Simulation summary

[r²SCAN] Ca₁₀CuAg in #139, +2.4% biaxial strain in the (110) plane, other dimensions held (remark: without LO-TO splitting): top zone-centre optical mode = 174 cm-1
[HSE03+SOC] BaZnGa₂Al in #119, -1% uniaxial strain along [001]: cell volume per atom = 22 Å³ per atom
[rev-vdW-DF2] HfSnS4 in P3m1, +1.5% biaxial strain in the (0001) plane, other dimensions held: strain energy per atom = 4.882 meV/atom, half-trace of the in-plane stress tensor (compression negative) = 2.235 GPa
[HSE] ScCoC2 in Amm2: formation energy from the elements = -0.3 eV per atom
[LDA] AgPtCu in P4/nmm: cell volume per atom = 14 Å³ per atom
[r²SCAN] BaSb₂Al₂O₇ in #155, +2.4% uniaxial strain along [11-20], other dimensions held: lowest optical phonon frequency at Γ (imaginary shown as negative) = 46.74 cm-1, orientationally averaged electronic relative permittivity ε_r,∞ = 3.215, long-wavelength refractive index n_∞ averaged over polarisation directions = 1.793
[vdW-DF-cx] SrZnO₂ (strontium zincate) in #152: C13 = 79.59 GPa, C33 = 137.4 GPa, C44 = 28.03 GPa, Poisson's ratio (Hill) = 0.389, longitudinal wave velocity of the polycrystalline aggregate = 5.266 km/s, aggregate shear-wave velocity V_S = 2.247 km/s
[r²SCAN+SOC] Ga₂PSb in #156, +1% uniaxial strain along [1-100]: N(E) within ~0.2 eV of E_F = 0.023 states/eV per atom
[PET-MAD-S 1.6 (machine-learned potential)] Zr₂TiNb₆ in #69 (remark: without LO-TO splitting): top zone-centre optical mode = 175 cm-1
[r²SCAN+SOC] YRhP in #189: cell volume per atom = 17 Å³ per atom
[HSE] CdAlSbSe in #160, -3% biaxial strain in the (0001) plane, other dimensions held: calculated bandgap = 1.3 eV
[HSE] IrSbP in P21/c, +3% biaxial strain in the (001) plane, other dimensions held: calculated bandgap = 1.2 eV